DFT results

ωB97X-D3(BJ) run on the gas-phase protolysis Ni(acac)2 + N2H4 → Ni(NH2NH)(acac) + Hacac, Hacac: acetylacetone (enol), acac: acetylacetonate finished: H-O distance (new bond in the second product) = 1.01 Å, H-O Mayer bond order (new bond in the second product) = 0.86
ωB97X-D3(BJ) run on gas-phase reaction Mo(cyclo[CH2CHCHCHCHCHCH])(CO)2 + SiF(OH)(OSiH3)2 → MoH(cyclo[CH2CHCHCHCHCHCH])(OSiF(OSiH3)2)(CO)2, second reactant: a molecular model of a silanol beside a fluoride; surface modeled: silica (remark: a species has a lower, rearranged form) finished: H-O distance (broken bond, in the product) = 3.53 Å, H-O Mayer bond order (broken bond, in the product) = 0.00, Mo-H distance (new bond in the product) = 1.70 Å, Mo-H Mayer bond order (new bond in the product) = 0.79, Mo-O distance (new bond in the product) = 2.09 Å, Mo-O Mayer bond order (new bond in the product) = 0.55
ωB97X-D3(BJ) run on H₂O + SiCl(OSiH₃)₃ → HCl + Si(OH)(OSiH₃)₃ transition state (gas phase), singlet path; second reactant: a molecular model of a chloride; surface modeled: silica finished: H-O distance (breaking bond) = 1.00 Å, H-O Mayer bond order (breaking bond) = 0.82, Si-Cl distance (breaking bond) = 2.49 Å, Si-Cl Mayer bond order (breaking bond) = 0.56, H-Cl distance (forming bond) = 2.03 Å, H-Cl Mayer bond order (forming bond) = 0.17
ωB97X-D3(BJ) run on the product complex of the gas-phase reaction Al(CH3CH(CH3)O)(CH3)2 + B(OH)(OSiH3)2 → Al(OB(OSiH3)2)(CH3)2 + CH3CH(CH3)OH, singlet; second reactant: a molecular model of boron's hydroxyl; surface modeled: silica finished: H-O distance (bond that the reaction forms) = 0.99 Å, H-O Mayer bond order (bond that the reaction forms) = 0.88